DFT results

GaInCo2Ir2Hf2 (I-4, #82) by GGA-PBEsol => density ρ 14.14 g/cm³, average distance from each atom to its closest neighbor 2.661 Å, a 6.257 Å, c lattice constant 12.52 Å
GeH3Br (Cmc2_1, #36) by HSE06+D3 => density ρ 2.767 g/cm³, average distance from each atom to its closest neighbor 1.683 Å, a 7.397 Å, length of lattice vector b 5.817 Å, c lattice constant 8.679 Å, average of the 3 shortest interatomic distances from the Ge site 1.516 Å
Pb3Be4S3Te4 (R3m) by r²SCAN => density ρ 5.611 g/cm³, average distance from each atom to its closest neighbor 2.481 Å, a 3.877 Å, c lattice constant 86.20 Å, mean distance between the Pb site and its first-shell neighbors 3.070 Å
CrNb2Ti2N5 (R-3m, #166), R-3m order with 43% unlike pairs by GGA-PBEsol => density ρ 6.980 g/cm³, average distance from each atom to its closest neighbor 2.103 Å, a 3.012 Å, c lattice constant 73.34 Å
Mo3Si2 (P4/mbm, #127) by r²SCAN => density ρ 8.029 g/cm³, average distance from each atom to its closest neighbor 2.505 Å, a 6.570 Å, c lattice constant 3.296 Å, mean distance between the Mo site and its first-shell neighbors 2.548 Å; vs experiment: Mo3Si2 (tetragonal, I4/mcm): density 8.08 g/cm³ (theoretical density)
Sr3As2O8 (R-3m, #166) by r²SCAN => density ρ 4.929 g/cm³, average distance from each atom to its closest neighbor 1.874 Å, a 5.601 Å, c lattice constant 20.11 Å, average of the 4 shortest interatomic distances from the As site 1.698 Å
Co2CaO3 (Cmmm, #65) by r²SCAN => density ρ 4.750 g/cm³, average distance from each atom to its closest neighbor 2.019 Å, a 3.877 Å, length of lattice vector b 11.54 Å, c lattice constant 3.219 Å, average of the 4 shortest interatomic distances from the Co site 1.934 Å
Mo3ReSSe7 (P3m1, #156) by rVV10 => density ρ 7.016 g/cm³, average distance from each atom to its closest neighbor 2.546 Å, a 3.341 Å, c lattice constant 25.93 Å, average of the 6 shortest interatomic distances from the Re site 2.555 Å
Ti3TaMn4 (C2/m) by r²SCAN => density ρ 8.502 g/cm³, average distance from each atom to its closest neighbor 2.566 Å, a 8.461 Å, length of lattice vector b 5.970 Å, c lattice constant 9.422 Å, interaxial angle β in the conventional cell 116.7 degrees
AgCu2 (I4/mmm, #139) by GGA-PBEsol => density ρ 9.873 g/cm³, average distance from each atom to its closest neighbor 2.544 Å, a 2.745 Å, c lattice constant 10.49 Å, average of the 12 shortest interatomic distances from the Cu site 2.635 Å
SrLi2O2 (P-3m1, #164) by GGA-PBEsol => density ρ 3.735 g/cm³, average distance from each atom to its closest neighbor 2.037 Å, a 3.488 Å, c lattice constant 5.634 Å, average of the 7 shortest interatomic distances from the Li site 2.196 Å
CuPS2 (R3m, #160) by GGA-PBEsol => density ρ 3.640 g/cm³, average distance from each atom to its closest neighbor 2.190 Å, a 3.980 Å, c lattice constant 15.82 Å, average of the 4 shortest interatomic distances from the P site 2.274 Å